Calculated properties

| Crystal | System | Method | Specific surface energy [J/m²] |
|---|---|---|---|
| hexagonal GeO2 (0001) surface | 9.5 Å slab | PBEsol | 0.67 |